| Crystal | Case | Functional | Remark | Result |
|---|---|---|---|---|
| splitting of adsorbed Si2H6 into adsorbed SiH3SiH2 and one hydrogen adatom on Si-terminated NbSi2(10-12) with silicon predeposited at an areal density of 13.7 atoms/nm² | 1.53 nm² cell | RPBE//rev-vdW-DF2 | the layer has a lower arrangement that the search missed | reverse barrier referenced to the products adsorbed separately 1.70 eV; transition-state level on the energy profile, with the gas-phase reactant as zero 1.03 eV |
| SiH4(ad) → SiH3(ad) + H(ad) on RuSi(110) (CsCl prototype, Ru/Si-terminated) with CO precoverage 6.2 nm⁻² | 0.97 nm² cell | optB88-vdW//rev-vdW-DF2 | the same calculation in rev-vdW-DF2 missed its lab check on clean surfaces' barriers | reverse barrier referenced to the products adsorbed separately 0.92 eV; transition-state level on the energy profile, with the gas-phase reactant as zero -0.13 eV; ΔE_a,app (covered − clean), with gas-phase reference states 0.88 eV |
| reaction Rh(Cp)* → Rh(cyclo[CCHCHCHCH])* + H* on Si-terminated MnP-type RhSi(011) (axes b < a < c) precovered with 15.2 Si per nm² | 1.58 nm² cell | RPBE//rev-vdW-DF2 | the surface itself rearranges; an adsorbed state may be short-lived | reverse barrier referenced to the products adsorbed separately 1.98 eV |